Computed values

TiNb₃C₂N₂ (space group R3m, No. 160), O substituting for C (next to 3 Nb and 3 Ti), 1 out of 8
functional: HSE06 hybrid DFT
density of states within about 0.4 eV of the Fermi level: 0.245 states/eV per atom

Ga₂AlN₂P (space group P6₃mc, No. 186)
functional: DFT-LDA
density of states within about 0.4 eV of the Fermi level: 0.055 states/eV per atom

ZrTaAlC (space group P6₃mc, No. 186), O substituting for C, 12.5% O substitution
functional: HSE06 hybrid DFT
density of states within about 0.4 eV of the Fermi level: 0.267 states/eV per atom

Hf₂Ir (space group Fd3̄m, No. 227), Ti substituting for Hf (6-fold site), 1 out of 16
functional: r2SCAN meta-GGA
density of states within about 0.4 eV of the Fermi level: 0.806 states/eV per atom